Computed values

Tb9Er9CrFe2Te6 [No. 189] by r²SCAN => density 8.89 g/cm^3, energy above the lowest-energy combination of other phases 4 meV/atom, density of states at the Fermi level 0.67 per eV per atom